Computed values

Compound, Space group, System, Theory, Remark, Result
V_O close to an interface of Si(001)/SiO₂/Al-doped HfO₂, -, "0.8 Å into the amorphous SiO2 from interface 2, the first interface of SiO2 with HfO2, total charge 0, reaction: Si-Si + H2 → Si-H + H-Si", HSE06 + transition-state theory with a kT/h prefactor, "one path at one site in one model; an end point may not be fully relaxed; may include a change elsewhere in the stack; more than one step, with one saddle converged; not checked against measurements", log10 of the zero-point-corrected forward rate per second (at 125 °C) -20.9; log10 of the zero-point-corrected forward rate per second (at 400 °C) -6.9
monoclinic-phase WO₃(001) with no adsorbates, -, "reaction MeOH → OMe* + H* (dissociative adsorption), periodic surface cell, 1.08 nm²", transition-state theory on rev-vdW-DF2//r²SCAN+rVV10, r2SCAN+rVV10 missed its lab check on barriers; the saddle may be that of another motion, "log10 of the rate of crossing the barrier in s⁻¹ (from the gas at 1 Torr, per free site, 200 °C) 0.7; log10 of the rate of crossing the barrier in s⁻¹ (from the gas at 1 Torr, per free site, 300 °C) 0.8; log10 of the rate of crossing the barrier in s⁻¹ (from the gas at 1 Torr, per free site, 400 °C) 0.8; log10 of the rate constant of crossing the barrier in s⁻¹ (from the adsorbed state, 100 °C) -2.2; log10 of the rate constant of crossing the barrier in s⁻¹ (from the adsorbed state, 200 °C) 1.0; log10 of the rate constant of crossing the barrier in s⁻¹ (from the adsorbed state, 300 °C) 3.1"
"vacancy on the Si site near the interface of SiO₂ on the polar faces of 4H-polytype SiC, model 4", -, "1.3 Å into the 4H-SiC from interface 2, the C face, (000-1), of 4H-SiC against SiO2, at a site bonded to 4 C, Fermi level at the VBM of 4H-SiC, against Si", r2SCAN meta-GGA, one site in one model; not checked against measurements, formation energy (charge -3) 12.55 eV
2H-molybdenum(IV) telluride, -, Nᵢ center, DD-RSH-CAM, a lower state may be missing; this method missed its lab check on levels, zero phonon line (electron capture at charge +1) 0.79 eV; relaxation energy (electron capture at charge +1) 0.05 eV; emission peak if radiative (electron capture at charge +1) 0.73 eV; emission width at 300 K (electron capture at charge +1) 0.12 eV
wurtzite GaN with 4.17% Be and 4.17% Si on the cation sublattice, -, "no applied stress, one quasirandom Ga₄₄Be₂Si₂N₄₈ supercell, single-domain homogeneous reversal by way of the h-BN-type structure", r²SCAN+rVV10, -, volume per cation site (at the transition state) 21.80 Å³; c/a ratio (at the transition state) 1.443; theoretical band gap (at the transition state) 1.99 eV
baddeleyite-type hafnium(IV) oxide, -, "Nb_Hf–In_Hf center, most stable configuration of each charge state", HSE06 hybrid DFT, the supercell may bias an open shell's anisotropy; not checked against measurements, "lowest principal value of the elastic dipole (positive if it expands the crystal) (charge -1, Fermi level at the valence band top) 0.1 eV; middle principal value of the elastic dipole (positive if it expands the crystal) (charge -1, Fermi level at the valence band top) 1.7 eV; highest principal value of the elastic dipole (positive if it expands the crystal) (charge -1, Fermi level at the valence band top) 5.0 eV"
dizinc stannate (Zn₂SnO₄), "P4₁22, No. 91", Auᵢ center, r2SCAN meta-GGA, the guest may have taken a host atom's site; this charge state isn't settled, Bader charge of the Au atom (defect charge +3) 1.16 e
H interstitial close to the Si(110)/SiO₂ interface, -, "4.4 Å deep in the amorphous SiO₂ measured from interface #1, number of bonds: 1 to O for charge +1 e, 1 to Si for charge -1 e", TASK, one site in one model; its rebonding leaves an atom further out short of a bond; its depth differs with its charge; the same calculation in HSE06 missed its lab check, effective correlation energy U (charge 0) -1.55 eV
"SiH₃CH₃* → CH₃* + SiH₃* over CoSi(100) terminated by Co and Si, acac precoverage 2.6 nm⁻²", -, "1.56 nm² cell, acac: acetylacetonate", optB88-vdW//rev-vdW-DF2, not checked against measurements, reaction energy (each species adsorbed separately) 0.80 eV
the aqueous cleavage of the Si-H bond of Si(OSiH3)2(SiH3)-H (a cluster model of silicon's native oxide) by HF2⁻ with NH4⁺, -, "3 further explicit waters, etchant at 1 mol/L, its parts already together, associative path", ωB97M-V/SMD//B3LYP-D4, this method missed its lab check; the change with temperature is unreliable, "Gibbs energy barrier at 80 °C (largest rise from the reactants or any minimum reached first) 72.9 kJ/mol; log10 of the Eyring rate per bond in s⁻¹ (80 °C, 1 mol/L of preassociated etchant) 2.1"
OSG network (SiCOH) of composition Si₂₂C₂₂O₃₃H₆₆ with as many CH3 groups as silicon atoms, -, "one Kr atom, single-cell bottleneck, center-to-nearest-atom distance 1.68 Å in the pristine glass, closest approach 2.71 Å between Kr and H", transition-state theory on r²SCAN+rVV10, "not checked against measurements; the glass is a bond-switching model; the gas only turns or shifts at the saddle; the top is approximate, as no saddle converged; uncertain by an order of magnitude or more; a real film may be far more permeable", "log10 of the permeability in mol/(m s Pa) (that cell's, dilute gas, 25 °C) -20.3; log10 of the permeability in mol/(m s Pa) (that cell's, dilute gas, 200 °C) -17.9; log10 of the permeability in mol/(m s Pa) (that cell's, dilute gas, 400 °C) -16.7"
Ni at the coincidence boundary between Cu (001) and TiN (001), -, "Γ = 1/0.83 atoms/nm², 13:9 interface supercell, twisted by 33.7°, TiN lattice strained 1.5% and 1.5%", DFT (PBEsol), "not checked against measurements; an idealized interface, with no sites tried inside the TiN", segregation energy from a substitutional site in bulk Cu (negative if bound) (most stable site) -0.35 eV
reaction Al(Cp)* → Al* + (Cp)* on Al-terminated NiAl(100), -, -, optB88-vdW//rev-vdW-DF2, "this method puts whole depositions too far uphill; an adsorbate's ring lies on the surface, and has nearly left its metal", reaction energy (each species adsorbed separately) -0.94 eV
cubic zinc monosulfide, -, "vacancy-assisted diffusion of substitutional indium on zinc sites, path: the lowest for long-range travel, charge -1", DFT (PBEsol), not checked against measurements, migration barrier 1.39 eV
amorphous In-Zn oxide (In:Zn = 1:2), -, "Zn atom (bonded to 4 O; 3.79 Å from the defect) at interstitial H (charge -1; as a hydroxyl; nearest metals In at 2.4 Å, Zn at 2.5 Å, Zn at 2.5 Å, In at 2.6 Å and Zn at 3.4 Å)", HSE06 on r²SCAN geometries, "such values missed their lab check; a learned potential made the glass; it may ionize in a larger cell; metals trap two of the electrons, and in HSE06 such forms are almost never as stable as charge +1", quadrupole coupling C_Q of ⁶⁷Zn 18.6 MHz
Sb_3 on clean ZrN(100), -, most favorable lying-down configuration, r²SCAN+rVV10, -, shortest Sb-Sb distance within the cluster 2.83 Å; shortest distance to a surface Zr atom 3.06 Å; net Bader charge on the cluster -1.36 e; net Hirshfeld spin moment on the cluster 0.0 μB; adhesion energy against the free cluster frozen in this shape (positive if bound) 4.81 eV